First-principles data

r2SCAN meta-GGA gives Ta<sub>2</sub>MgS<sub>4</sub> [Imm2] an energy of the nonpolar reference structure relative to the polar phase of 319 meV per atom.

r2SCAN meta-GGA predicts that FeAsP [Pmn21] has an energy of the nonpolar reference structure relative to the polar phase of 563 meV per atom.

r²SCAN+rVV10 predicts that CdHgTe<sub>2</sub> [P3m1] has an energy of the nonpolar reference structure relative to the polar phase of 141 meV per atom.

r2SCAN meta-GGA predicts that PtVO4 [I41md] has an energy of the nonpolar reference structure relative to the polar phase of 273 meV per atom.

r²SCAN+rVV10 predicts that Cd<sub>2</sub>HgTe<sub>3</sub> [Cmc2<sub>1</sub>] has an energy of the nonpolar reference structure relative to the polar phase of 145 meV per atom.

r2SCAN meta-GGA predicts that potassium nitrite (KNO<sub>2</sub>) [Cm] has an energy of the nonpolar reference structure relative to the polar phase of 1232 meV per atom.

r²SCAN+rVV10 gives wurtzite indium arsenide an energy of the nonpolar reference structure relative to the polar phase of 255 meV per atom.

r2SCAN meta-GGA gives IrGeP [Pmn2<sub>1</sub>] an energy of the nonpolar reference structure relative to the polar phase of 643 meV per atom.

r2SCAN meta-GGA gives TiP<sub>2</sub>S<sub>6</sub> [Fdd2] an energy of the nonpolar reference structure relative to the polar phase of 582 meV per atom.

r²SCAN+rVV10 gives 3R-tungsten diselenide an energy of the nonpolar reference structure relative to the polar phase of 272 meV per atom.

r²SCAN+rVV10 gives In<sub>2</sub>S<sub>5</sub> [Cc] an energy of the nonpolar reference structure relative to the polar phase of 122 meV per atom.

r²SCAN+rVV10 gives Zn<sub>4</sub>CdTe<sub>5</sub> [P3m1] an energy of the nonpolar reference structure relative to the polar phase of 145 meV per atom.

r2SCAN meta-GGA predicts that CsV<sub>2</sub>O<sub>13</sub>I<sub>3</sub> [Ima2] has an energy of the nonpolar reference structure relative to the polar phase of 174 meV per atom.